DFT results

Crystal & Symmetry & Case & Theory & Remark & Result \\
\hline
CsInTe & #63 & - & r2SCAN+rVV10 & doubtful: it includes the strain energy of another functional's geometry & E$_{f}$ -0.8 eV/atom \\
Ti$_{3}$Co$_{2}$Cu & #123 & applied [001]–[100] shear of +0.75% & rMS-RPBEl & - & electronic density of states near the Fermi level (within about 0.2 eV) 1.183 states/eV per atom \\
Na$_{3}$BiSe$_{4}$ & #12 & in the unit cell of Ag$_{3}$BiSe$_{4}$ & DFT-PBEsol & - & mean nearest-neighbour (NN) spacing 2.731 Å; average distance from the Na site to the atoms in its nearest-neighbour shell 2.802 Å \\
BaCaSnBiO6 & F-43m & - & DFT-r2SCAN & - & V/N 15 A^3/atom \\
RuCo2Ni2Si10 & R3m & -1.2% uniaxial strain along [0001] & SevenNet-l3i5 (machine-learned potential) & - & V/N 13 A^3/atom \\
Ba2Sr2Se3Te & I4/mmm & at 4 GPa & DFT-PBEsol & - & conduction-band effective mass 0.33 mₑ \\
MgZn$_{4}$Se$_{4}$Te & #160 & in the unit cell of CdZn$_{4}$Se$_{4}$Te & DFT-r2SCAN & - & mean nearest-neighbour (NN) spacing 2.502 Å; average distance from the Mg site to its 4 nearest neighbors 2.662 Å \\
Hf$_{2}$ZrTiO$_{8}$ & #12 & +1.5% equibiaxial strain in (001), other strain components zero & DFT-HSE06 & - & calculated minimum direct band gap 4.051 eV; m$_{h}$* (harmonic average over directions) 2.083 mₑ; energy relative to the unstrained structure 8.401 meV/atom; average in-plane normal stress (+ tensile, − compressive) 7.828 GPa \\